Simulation summary

Crystal	System	Theory	Remark	Vacancy exchange barrier with a neighboring Ru vacancy [eV]
substitutional La on the Ru site in amorphous Ru50Zr50	averaged over the different sites	RPBE on r2SCAN geometries	not checked against measurements; a learned potential made the glass; some hops end in hardly any well; only 1 site gave a value; sites were chosen for an easy hop of the host's atom	0.39
substitutional Si on the Ru site in amorphous Ru46W28N26	averaged over the different sites	r2SCAN meta-GGA	not checked against measurements; a learned potential made the glass; only 2 sites gave a value; sites were chosen for an easy hop of the host's atom	0.57